Calculations on La2O2Y in I4/mmm (uniaxial [100] strain of +1.2%) with HSE06 hybrid DFT yield a calculated E_gap of 0.00 eV.
Calculations on AlCrLu2O6 in P4/mmm with DFT (PBEsol) (remark: not the ground state) yield an atomic volume of 10.2 A^3/atom.
With DFT (PBEsol), we obtain for A15 Nb3Sn in Pm-3n ((110) biaxial strain, ε = -1%) an energy relative to the unstrained structure of 0.610 meV/atom and a direction-averaged in-plane stress σ_ip (positive for tension) of -1.684 GPa.
With HSE06+D3(BJ), we obtain for Bi4Sc4Se8TeS3 in Pm a calculated lowest direct bandgap of 1.398 eV.
Calculations on Mg2Zn5STe6 in Cm (on the lattice of Mg2Cd5STe6) with HSE06 hybrid DFT yield a calculated E_gap of 1.65 eV.
Calculations on InBi in P-6m2 with RPA@r2SCAN yield a ΔE_f of 0.08 eV per atom.
Calculations on GeOSr3 in Pnma (6 GPa) with r2SCAN meta-GGA (remark: doubtful: the k-mesh, or the interpolation on it, may be too coarse) yield a lowest photon energy hν with α ≥ 10 μm⁻¹ of 0.966 eV, a R at 589 nm of 35.16 %, a refractive index n (λ = 589 nm) of 3.559 and an Im(ñ) at 589 nm of 1.083.
Calculations on CrHfPd6 in P4/mmm with WC (remark: doubtful: it includes the strain energy of another functional's geometry) yield a ΔE_f of -0.48 eV per atom.
Calculations on C10H8N2 in P21/c with MS-PBEl (remark: doubtful: it includes the strain energy of another functional's geometry) yield a ΔE_f of 0.11 eV per atom.
Calculations on Ni3Si2Y in P6/mmm (with the lattice vectors of YRh3Si2) with HSE06 hybrid DFT yield a D(E) averaged from about 0.2 eV below to about 0.2 eV above E_F of 0.282 states/eV per atom, a spin polarization near E_F of 20.75 % and a largest on-site spin moment of 0.520 Bohr magnetons.
With DFT (PBEsol), we obtain for I6InMnSnTl in R3 a net magnetization of 0.50 Bohr magnetons per atom.
Calculations on Xe in P63/mmc with HSE06+D3 yield a total energy with respect to the face-centered cubic phase of 0.06 meV/atom.
With SOGGA11, we obtain for Al3AuZr2 in R-3m a ΔE_f of -0.66 eV per atom.
Calculations on AlIr5 in P4/mmm with DFT (PBEsol) yield a D(E) averaged from about 0.2 eV below to about 0.2 eV above E_F of 1.166 states/eV per atom.
With PET-OMAD-S (machine-learned potential), we obtain for Sn13C in Imm2 a ΔE_f of 0.21 eV per atom.
Calculations on C4HfW2Zr in C2/m with vdW-DF2 yield a ΔE_f of -0.45 eV per atom.